First-principles data

With PBEsol+SOC, we obtain for ilmenite-type MnNaCl₃ a largest on-site spin moment of 4.451 Bohr magnetons and a largest magnitude of the atomic orbital moment μ_L of 0.003 Bohr magnetons.